According to SCAN, orthorhombic TaTi2IrO8 [Pmmm, orthorhombic] has a density of states N(E) averaged over approximately EF ± 0.4 eV of 0.235 states/eV per atom.
At the DFT (PBEsol) level, tetragonal CdCoO3 [P4/mmm, tetragonal] (started as P4/mbm) shows a density of states N(E) averaged over approximately EF ± 0.4 eV of 0.593 states/eV per atom, a near-EF spin polarization of -64.21 %, a largest atomic spin magnetic moment of 1.614 μB and a relative total energy (P4/mmm phase taken as zero) of -0.37 meV/atom.
At the LAK level, MnFe2Pt3Ni6 [Pmm2] (+3.6% biaxial strain in the (100) plane, other dimensions held) shows a density of states N(E) averaged over approximately EF ± 0.4 eV of 0.443 states/eV per atom, a near-EF spin polarization of -38.47 % and a largest atomic spin magnetic moment of 3.939 μB.
At the r2SCAN meta-GGA level, orthorhombic ZrTaW2Si8 [C222, orthorhombic] (-3% uniaxial strain along [100], other dimensions held) shows a density of states N(E) averaged over approximately EF ± 0.4 eV of 0.334 states/eV per atom.
At the GFN1-xTB (tight binding) level, orthorhombic WMo2ReS8 [Pmm2, orthorhombic] (remark: doubtful: it relaxed to a cell whose proportions differ from the given one's by over 8%) shows a density of states N(E) averaged over approximately EF ± 0.4 eV of 0.216 states/eV per atom.
According to DFT (PBE), cubic Pt3ZnO4 [Pm-3n, cubic] has a density of states N(E) averaged over approximately EF ± 0.4 eV of 0.259 states/eV per atom.
According to BLYP, tetragonal MnCd3 [P4/mmm, tetragonal] (+2.25% shear strain between [100] and [001]) has a density of states N(E) averaged over approximately EF ± 0.4 eV of 0.522 states/eV per atom and a largest atomic spin magnetic moment of 3.855 μB.
At the DFT (PBE) level, rhombohedral RuCoSi4 [R-3m, rhombohedral] (at 4 GPa) shows a density of states N(E) averaged over approximately EF ± 0.4 eV of 0.411 states/eV per atom.